Formula & System & Functional & Remark & Result \\
\hline
WOF$_{4}$ on Si-terminated tetragonal WSi$_{2}$(112) with 5.6 preadsorbed I atoms per nm² & 1.24 nm² cell & rev-vdW-DF2 & the surface itself rearranges; the layer has a lower arrangement that the search missed; may include a further rebuilding of the surface & adsorbate net charge from Bader charge analysis -0.15 e; ΔΦ (after minus before adsorption) 0.33 eV; highest harmonic vibrational frequency of the adsorbate 1024 cm^-1 \\
Rh(CH$_{2}$CHCH$_{2}$) adsorbed on Si-terminated MnP-type RhSi(011) (axes b < a < c) precovered with 15.2 Si per nm² & 1.58 nm² cell & rev-vdW-DF2 & - & adsorbate net charge from Bader charge analysis -0.70 e; ΔΦ (after minus before adsorption) -0.34 eV; highest harmonic vibrational frequency of the adsorbate 3121 cm^-1 \\
CH2 adsorbed on Si-terminated NiSi2(111) precovered with 5.2 CH3 per nm² & 1.15 nm² cell & rev-vdW-DF2 & - & adsorbate net charge from Bader charge analysis -0.91 e; ΔΦ (after minus before adsorption) -0.10 eV; highest harmonic vibrational frequency of the adsorbate 3087 cm^-1 \\
CH$_{3}$CCHC(CH$_{3}$)O on the Al/Cu-terminated (101) facet of the θ phase of CuAl$_{2}$ & - & rev-vdW-DF2 & the surface itself rearranges & adsorbate net charge from Bader charge analysis -2.35 e; work function shift on adsorption at 1 adsorbate per 1.41 nm² -0.50 eV; highest harmonic vibrational frequency of the adsorbate 2998 cm^-1 \\
EtSH adsorbed on Ge(111), with one Cl on each top Ge atom & coverage 0.80 per nm², intact & r2SCAN+rVV10 & - & Q$_{Bader}$(adsorbate), net 0.02 e; ΔE$_{vac}$ on adsorption 0.11 eV \\
Al(CH$_{2}$CHCH$_{2}$)(C$_{2}$H$_{5}$)* on Al-terminated Ni$_{2}$Al$_{3}$(10$\bar{1}$1) & - & rev-vdW-DF2 & - & adsorbate net charge from Bader charge analysis -1.71 e; work function shift on adsorption at 1 adsorbate per 1.21 nm² 0.01 eV; highest harmonic vibrational frequency of the adsorbate 2971 cm^-1 \\
WOCl$_{4}$ on unpassivated, bare Rh(111) & coverage 1.01 per nm², intact & r2SCAN+rVV10 & partly dissociated, with a bond stretched by over 18%; at best metastable, as a reacted form is lower in r2SCAN+rVV10 & Q$_{Bader}$(adsorbate), net -0.67 e; change in surface work function due to the adsorbate 0.28 eV \\
Hf(MeCp)2(NH) adsorbed on Hf/N-terminated HfN(100) & - & rev-vdW-DF2 & an adsorbate's ring lies on the surface, and has nearly left its metal & adsorbate net charge from Bader charge analysis -1.09 e; work function shift on adsorption at 1 adsorbate per 1.54 nm² -0.12 eV; highest harmonic vibrational frequency of the adsorbate 3416 cm^-1 \\
SiHCl adsorbed on the TiSi$_{2}$ (131) facet terminated by silicon and titanium (C54 structure, a axis shortest, c axis longest) & - & rev-vdW-DF2 & - & adsorbate net charge from Bader charge analysis -0.61 e; work function shift on adsorption at 1 adsorbate per 1.11 nm² 0.22 eV; highest harmonic vibrational frequency of the adsorbate 1603 cm^-1 \\
CH3CH(CH3)NCHCHNC(CH3)CH3 adsorbed on Ni/Si-terminated NiSi(010) (axes b < a < c) & - & rev-vdW-DF2 & - & adsorbate net charge from Bader charge analysis -1.94 e; work function shift on adsorption at 1 adsorbate per 1.73 nm² -0.73 eV; highest harmonic vibrational frequency of the adsorbate 3111 cm^-1 \\
OH on the bare NiO(100) surface & coverage 0.73 per nm², intact & r2SCAN+rVV10 & the gap nearly closes, so it's sensitive to the cell and method; no Hubbard U & Q$_{Bader}$(adsorbate), net -0.48 e; ΔE$_{vac}$ on adsorption 0.30 eV; absolute Hirshfeld spin moment of the adsorbate 0.37 μB \\
SiHI2 adsorbed on Si-terminated CoSi2(111) precovered with 2.7 Me-amd per nm² & 1.49 nm² cell, Me-amd: N,N'-dimethylacetamidinate & rev-vdW-DF2 & the layer rearranges into a higher form than its reference, and a lower one may exist; the layer has a lower arrangement that the search missed & adsorbate net charge from Bader charge analysis -0.46 e; ΔΦ (after minus before adsorption) 0.85 eV; highest harmonic vibrational frequency of the adsorbate 2038 cm^-1 \\
N$_{2}$H$_{4}$ on the (211) surface of iridium precovered with 12.8 fluorine atoms per nm² & 1.09 nm² cell & rev-vdW-DF2 & the layer rearranges into a higher form than its reference, and a lower one may exist & adsorbate net charge from Bader charge analysis 0.59 e; ΔΦ (after minus before adsorption) -0.40 eV; highest harmonic vibrational frequency of the adsorbate 3289 cm^-1 \\
MoH2Cp2 adsorbed on Mo(321) precovered with 10.8 H per nm² & 1.67 nm² cell & rev-vdW-DF2 & an adsorbate's ring lies on the surface, and has nearly left its metal & adsorbate net charge from Bader charge analysis -1.29 e; ΔΦ (after minus before adsorption) -1.20 eV; highest harmonic vibrational frequency of the adsorbate 3148 cm^-1 \\
CO2 adsorbed on bare monoclinic HfO2(001) & coverage 0.95 per nm², intact & r2SCAN+rVV10 & the surface is metastable, as it has a lower form & Q$_{Bader}$(adsorbate), net -0.22 e; ΔE$_{vac}$ on adsorption 0.12 eV \\
SiH2(NHtBu)2 adsorbed on GaN(0001), with NH2 on three in four of the top Ga atoms and NH3 on the rest & coverage 0.95 per nm², intact & r2SCAN+rVV10 & the slab has an unscreened polarization field & Q$_{Bader}$(adsorbate), net -0.02 e; ΔE$_{vac}$ on adsorption -0.04 eV \\
Ni(cyclo[CCHCHCHCH])(NO) adsorbed on Ni-terminated δ-Ni2Si(100) (axes b < a < c) precovered with 15.3 Si per nm² & 1.05 nm² cell & rev-vdW-DF2 & the surface itself rearranges; an adsorbed state may be short-lived & adsorbate net charge from Bader charge analysis -2.80 e; ΔΦ (after minus before adsorption) -0.43 eV; highest harmonic vibrational frequency of the adsorbate 3151 cm^-1 \\
SiH$_{2}$I on Si-terminated tetragonal MoSi$_{2}$(112) with 14.5 preadsorbed F atoms per nm² & 1.24 nm² cell & rev-vdW-DF2 & the surface itself rearranges; the layer rearranges into a higher form than its reference, and a lower one may exist; the layer has a lower arrangement that the search missed; may include a further rebuilding of the surface & adsorbate net charge from Bader charge analysis 0.24 e; ΔΦ (after minus before adsorption) -0.60 eV; highest harmonic vibrational frequency of the adsorbate 2193 cm^-1 \\
Ni(CO)$_{4}$ adsorbed on the Al/Ni-terminated NiAl(110) surface & - & rev-vdW-DF2 & - & adsorbate net charge from Bader charge analysis -0.86 e; work function shift on adsorption at 1 adsorbate per 0.94 nm² 0.26 eV \\
CoCp(CO)2 adsorbed on bare GaAs(110) & coverage 0.74 per nm², intact & r2SCAN+rVV10 & - & Q$_{Bader}$(adsorbate), net 0.16 e; ΔE$_{vac}$ on adsorption -1.05 eV \\
N$_{2}$O on unpassivated, bare Cu(100) & coverage 0.99 per nm², intact & r2SCAN+rVV10 & at best metastable, as a reacted form is lower in r2SCAN+rVV10 & Q$_{Bader}$(adsorbate), net -1.14 e; change in surface work function due to the adsorbate 0.45 eV \\
ZrCl$_{4}$ adsorbate on Cl-modified α-cristobalite SiO$_{2}$(101) (Cl: 4.9 nm⁻²) & coverage 0.61 per nm², intact & r2SCAN+rVV10 & - & Q$_{Bader}$(adsorbate), net -0.01 e; ΔE$_{vac}$ on adsorption 0.27 eV \\
(CH3)2NNH2 adsorbed on Ru(0001) precovered with 1.9 (MeCp) per nm² & 1.59 nm² cell & rev-vdW-DF2 & - & adsorbate net charge from Bader charge analysis 0.10 e; ΔΦ (after minus before adsorption) -0.59 eV; highest harmonic vibrational frequency of the adsorbate 3260 cm^-1 \\
SiH$_{3}$ adsorbed on Si-terminated PtSi(011) (axes b < a < c) with 10.1 F per nm² adsorbed beforehand & 1.58 nm² cell & rev-vdW-DF2 & the surface itself rearranges; the layer rearranges into a lower form than its reference; an adsorbed state may be short-lived; may include a further rebuilding of the surface & adsorbate net charge from Bader charge analysis 0.61 e; ΔΦ (after minus before adsorption) -0.21 eV; highest harmonic vibrational frequency of the adsorbate 2224 cm^-1 \\